DFT results

[DFT (r2SCAN)] Na9Sn4 in P63/mmc: σ_abs/V for a small spherical nanoparticle in water at λ = 400–700 nm = 10 μm²/μm³, σ_abs/V for a small spherical nanoparticle in water at λ = 700–1350 nm = 12 μm²/μm³
[DFT (r2SCAN)] Pd6Pt5Cu in Cmmm, #65: σ_abs/V for a small spherical nanoparticle in water at λ = 400–700 nm = 13 μm²/μm³, σ_abs/V for a small spherical nanoparticle in water at λ = 700–1350 nm = 2.3 μm²/μm³